Crystal & Symmetry & Case & Theory & Remark & Result & experiment \\
\hline
chalcopyrite AgInS2 & I-42d & - & hybrid DFT (HSE06) & - & calculated largest E_g near the Fermi energy 1.514 eV; calculated energy separation between the highest filled and lowest empty states 1.514 eV & band gap = 1.9 eV (chalcopyrite, 298 K, low-temperature form) \\
PtRu5 & P-6m2 & (11-20) facet, 4.1-Å-thick slab & DFT (r2SCAN) & - & surface energy per unit area 3.09 J m⁻² & - \\
HfBi2SrS4O2 & P1 & - & r2SCANh & - & calculated E_g 2.60 eV & - \\
Pd2In & Pnma & Au substituting for Pd (site 1 of 2), 1 in 16 & DFT (r2SCAN) & - & substitution energy E_sub 0.36 eV & - \\
Fe2Mg & P6_3/mmc & (10-10) facet, 4.1-Å-thick slab & DFT (r2SCAN) & - & calculated E_g 0.00 eV & - \\
B4N3P & Amm2 & C substituting for P, 1 in 8 & AM05 & - & calculated largest E_g near the Fermi energy 0.337 eV; calculated energy separation between the highest filled and lowest empty states 0.000 eV & - \\
NbW5Mo4 & P4/mmm & (110) surface, 4.5 Å film & r2SCAN+SOC & - & near-Fermi-level density of states (DOS, window half-width ≈ 0.2 eV) 0.991 states/eV per atom & - \\
Ru3Ta & R-3m & (0001) facet, 15.4-Å-thick slab & hybrid DFT (HSE06) & doubtful: it includes the strain energy of another functional's geometry & surface energy per unit area 2.39 J m⁻² & - \\